[r2SCAN meta-GGA] zinc-blende SiGe in F-43m, Mn on Si's site, an ordered alloy, net spin 2 μB at charge +1 and 3 μB at charge 0 (remark: may be a broken-symmetry spin state; one charge would lose its carrier to a band; such values missed their lab check): lattice relaxation energy in charge state +1, starting from the relaxed structure of charge state 0 = 0.02 eV, Huang-Rhys parameter for charge state +1, from the relaxed geometry of charge state 0 = 0.94, effective phonon energy at charge +1, +1/0 configuration coordinate = 26 meV, lattice relaxation energy in charge state 0, starting from the relaxed structure of charge state +1 = 0.02 eV, Huang-Rhys parameter for charge state 0, from the relaxed geometry of charge state +1 = 0.95, effective phonon energy at charge 0, +1/0 configuration coordinate = 26 meV
[DD-r2SCAN] InGaZnO4 in P2/m, vacancy of O, with its cations ordered, on the O site with 3 In + 1 Zn neighbours at a mean 2.12 Å, net spin 0 μB at charge +2 and 1 μB at charge +1, in a metastable form at charge +2 (remark: one charge is never the lowest (negative U); such values missed their lab check): lattice relaxation energy in charge state +2, starting from the relaxed structure of charge state +1 = 1.06 eV, Huang-Rhys parameter for charge state +2, from the relaxed geometry of charge state +1 = 46, effective phonon energy at charge +2, +2/+1 configuration coordinate = 19 meV, effective phonon energy at charge +1, +2/+1 configuration coordinate = 19 meV, luminescence band width at 0 K for capture of a hole by the defect with charge +1 = 0.43 eV
[DD-r2SCAN] Si, Ni(Si) center, net spin moment: 0 μB for charge 0, 1 μB for charge -1 (remark: the spin is unsure; such values missed their lab check): lattice relaxation energy in charge state 0, starting from the relaxed structure of charge state -1 = 0.12 eV, Huang-Rhys parameter for charge state 0, from the relaxed geometry of charge state -1 = 6.9, effective phonon energy at charge 0, 0/-1 configuration coordinate = 18 meV, lattice relaxation energy in charge state -1, starting from the relaxed structure of charge state 0 = 0.16 eV, Huang-Rhys parameter for charge state -1, from the relaxed geometry of charge state 0 = 10, effective phonon energy at charge -1, 0/-1 configuration coordinate = 15 meV
[DD-r2SCAN] bixbyite In2O3, v(In) center, indium site having 6 oxygen neighbours, mean distance 2.19 Å, excess of spin-up over spin-down worth 2 μB at charge +1 and 1 μB at charge 0 (remark: the same atoms are lower as another defect; such values missed their lab check): lattice relaxation energy in charge state +1, starting from the relaxed structure of charge state 0 = 1.06 eV, Huang-Rhys parameter for charge state +1, from the relaxed geometry of charge state 0 = 33, effective phonon energy at charge +1, +1/0 configuration coordinate = 28 meV, lattice relaxation energy in charge state 0, starting from the relaxed structure of charge state +1 = 1.18 eV, Huang-Rhys parameter for charge state 0, from the relaxed geometry of charge state +1 = 34, effective phonon energy at charge 0, +1/0 configuration coordinate = 31 meV
[HSE06 hybrid DFT] β-Ga2O3, Pt(Ga) center, gallium site having 6 oxygen neighbours, mean distance 2.00 Å, excess of spin-up over spin-down worth 1 μB at charge 0 and 0 μB at charge -1 (remark: a lower electronic state was found; such values missed their lab check): lattice relaxation energy in charge state 0, starting from the relaxed structure of charge state -1 = 1.53 eV, Huang-Rhys parameter for charge state 0, from the relaxed geometry of charge state -1 = 35, effective phonon energy at charge 0, 0/-1 configuration coordinate = 39 meV, lattice relaxation energy in charge state -1, starting from the relaxed structure of charge state 0 = 1.38 eV, Huang-Rhys parameter for charge state -1, from the relaxed geometry of charge state 0 = 38, effective phonon energy at charge -1, 0/-1 configuration coordinate = 32 meV
[DD-r2SCAN] beta-Si3N4 in #176, Pd(Si) center, net spin moment: 2 μB for charge 0, 3 μB for charge -1 (remark: the spin is unsure; such values missed their lab check): lattice relaxation energy in charge state 0, starting from the relaxed structure of charge state -1 = 0.64 eV, Huang-Rhys parameter for charge state 0, from the relaxed geometry of charge state -1 = 14, effective phonon energy at charge 0, 0/-1 configuration coordinate = 34 meV, lattice relaxation energy in charge state -1, starting from the relaxed structure of charge state 0 = 0.80 eV, Huang-Rhys parameter for charge state -1, from the relaxed geometry of charge state 0 = 17, effective phonon energy at charge -1, 0/-1 configuration coordinate = 38 meV
[r2SCAN meta-GGA] GaN, Ga(N) center, net spin moment: 2 μB for charge +2, 3 μB for charge +1 (remark: such values missed their lab check): lattice relaxation energy in charge state +2, starting from the relaxed structure of charge state +1 = 0.47 eV, Huang-Rhys parameter for charge state +2, from the relaxed geometry of charge state +1 = 15, effective phonon energy at charge +2, +2/+1 configuration coordinate = 24 meV, lattice relaxation energy in charge state +1, starting from the relaxed structure of charge state +2 = 0.67 eV, Huang-Rhys parameter for charge state +1, from the relaxed geometry of charge state +2 = 18, effective phonon energy at charge +1, +2/+1 configuration coordinate = 32 meV
[r2SCAN meta-GGA] alpha-quartz SiO2, P(Si)–v(O) center, overall spin moment 0 μB when the defect charge is +3, 1 μB when it is +2, metastable arrangement when it is +3 (remark: the pair isn't bound at some charges; an unsure charge correction; one charge would lose its carrier to a band; from an extrapolated curve; such values missed their lab check): lattice relaxation energy in charge state +3, starting from the relaxed structure of charge state +2 = 2.28 eV, Huang-Rhys parameter for charge state +3, from the relaxed geometry of charge state +2 = 63
[HSE06 hybrid DFT] AlN, Y(Al)–v(Al) center, overall spin moment 2 μB when the defect charge is +1, 3 μB when it is 0, metastable arrangement when it is +1 (remark: the same atoms are lower as another defect; may be a broken-symmetry spin state; the spin is unsure; such values missed their lab check): lattice relaxation energy in charge state +1, starting from the relaxed structure of charge state 0 = 0.75 eV, Huang-Rhys parameter for charge state +1, from the relaxed geometry of charge state 0 = 17, effective phonon energy at charge +1, +1/0 configuration coordinate = 36 meV, lattice relaxation energy in charge state 0, starting from the relaxed structure of charge state +1 = 0.54 eV, Huang-Rhys parameter for charge state 0, from the relaxed geometry of charge state +1 = 12, effective phonon energy at charge 0, +1/0 configuration coordinate = 33 meV
[HSE06 hybrid DFT] monoclinic HfO2 in #14, H(i)–H(i) center, net spin moment: 0 μB for charge +2, 1 μB for charge +1 (remark: one charge is never the lowest (negative U); the pair isn't bound at some charges; from an extrapolated curve; such values missed their lab check): lattice relaxation energy in charge state +1, starting from the relaxed structure of charge state +2 = 0.68 eV, Huang-Rhys parameter for charge state +1, from the relaxed geometry of charge state +2 = 17
[DD-r2SCAN] 4H-SiC, Cd(Si) center, at a hexagonal (h) Si lattice site, total spin moment 3 μB in the +1 charge state and 2 μB in the 0 charge state (remark: such values missed their lab check): lattice relaxation energy in charge state +1, starting from the relaxed structure of charge state 0 = 0.27 eV, Huang-Rhys parameter for charge state +1, from the relaxed geometry of charge state 0 = 4.5, effective phonon energy at charge +1, +1/0 configuration coordinate = 49 meV, lattice relaxation energy in charge state 0, starting from the relaxed structure of charge state +1 = 0.30 eV, Huang-Rhys parameter for charge state 0, from the relaxed geometry of charge state +1 = 4.7, effective phonon energy at charge 0, +1/0 configuration coordinate = 53 meV
[DD-r2SCAN] GaAs, Pt(Ga) center, net spin moment: 1 μB for charge 0, 0 μB for charge -1 (remark: the spin is unsure; a lower electronic state was found; such values missed their lab check): lattice relaxation energy in charge state 0, starting from the relaxed structure of charge state -1 = 0.18 eV, Huang-Rhys parameter for charge state 0, from the relaxed geometry of charge state -1 = 16, effective phonon energy at charge 0, 0/-1 configuration coordinate = 10 meV, lattice relaxation energy in charge state -1, starting from the relaxed structure of charge state 0 = 0.15 eV, Huang-Rhys parameter for charge state -1, from the relaxed geometry of charge state 0 = 15, effective phonon energy at charge -1, 0/-1 configuration coordinate = 9 meV
[DD-r2SCAN] HfSiO4 in I41/amd, vacancy of Hf, net spin 2 μB at charge +2 and 1 μB at charge +1, in a metastable form at charge +1 (remark: such values missed their lab check): lattice relaxation energy in charge state +2, starting from the relaxed structure of charge state +1 = 1.49 eV, Huang-Rhys parameter for charge state +2, from the relaxed geometry of charge state +1 = 36, effective phonon energy at charge +2, +2/+1 configuration coordinate = 36 meV, lattice relaxation energy in charge state +1, starting from the relaxed structure of charge state +2 = 1.58 eV, Huang-Rhys parameter for charge state +1, from the relaxed geometry of charge state +2 = 33, effective phonon energy at charge +1, +2/+1 configuration coordinate = 43 meV
[DD-r2SCAN] α-Al2O3 in #167, v(O) center, net spin moment: 0 μB for charge 0, 1 μB for charge -1 (remark: one charge is never the lowest (negative U); from an extrapolated curve; such values missed their lab check): lattice relaxation energy in charge state -1, starting from the relaxed structure of charge state 0 = 1.70 eV, Huang-Rhys parameter for charge state -1, from the relaxed geometry of charge state 0 = 39
[HISS] monoclinic ZrO2, Te(O) center, O site in a shell of 3 Zr, mean radius 2.09 Å, charge states +2 and +1 with net moments of 0 μB and 1 μB respectively, the +1 state being metastable (remark: it has rearranged away from the named sites; one charge is never the lowest (negative U); such values missed their lab check): lattice relaxation energy in charge state +2, starting from the relaxed structure of charge state +1 = 1.71 eV, Huang-Rhys parameter for charge state +2, from the relaxed geometry of charge state +1 = 53, effective phonon energy at charge +2, +2/+1 configuration coordinate = 29 meV, lattice relaxation energy in charge state +1, starting from the relaxed structure of charge state +2 = 1.69 eV, Huang-Rhys parameter for charge state +1, from the relaxed geometry of charge state +2 = 63, effective phonon energy at charge +1, +2/+1 configuration coordinate = 24 meV
[HSE06 hybrid DFT] zinc-blende InP in F-43m, Ir on In's site, net spin 2 μB at charge 0 and 3 μB at charge -1 (remark: the spin is unsure; such values missed their lab check): lattice relaxation energy in charge state 0, starting from the relaxed structure of charge state -1 = 0.17 eV, Huang-Rhys parameter for charge state 0, from the relaxed geometry of charge state -1 = 11, effective phonon energy at charge 0, 0/-1 configuration coordinate = 14 meV, lattice relaxation energy in charge state -1, starting from the relaxed structure of charge state 0 = 0.17 eV, Huang-Rhys parameter for charge state -1, from the relaxed geometry of charge state 0 = 11, effective phonon energy at charge -1, 0/-1 configuration coordinate = 14 meV
[DD-r2SCAN] ZnO, v(O)–H(i) center, overall spin moment 0 μB when the defect charge is +3, 1 μB when it is +2, metastable arrangement when it is +2 (remark: one charge is never the lowest (negative U); the pair isn't bound at some charges; from an extrapolated curve; such values missed their lab check): lattice relaxation energy in charge state +2, starting from the relaxed structure of charge state +3 = 0.97 eV, Huang-Rhys parameter for charge state +2, from the relaxed geometry of charge state +3 = 52
[r2SCAN meta-GGA] Ge, Bi(Ge)–v(Ge) center, net spin moment: 1 μB for charge -2, 0 μB for charge -3 (remark: depends on the cell's size; one charge would lose its carrier to a band; such values missed their lab check): lattice relaxation energy in charge state -2, starting from the relaxed structure of charge state -3 = 0.03 eV, Huang-Rhys parameter for charge state -2, from the relaxed geometry of charge state -3 = 2.1, effective phonon energy at charge -2, -2/-3 configuration coordinate = 12 meV, lattice relaxation energy in charge state -3, starting from the relaxed structure of charge state -2 = 0.03 eV, Huang-Rhys parameter for charge state -3, from the relaxed geometry of charge state -2 = 2.3, effective phonon energy at charge -3, -2/-3 configuration coordinate = 13 meV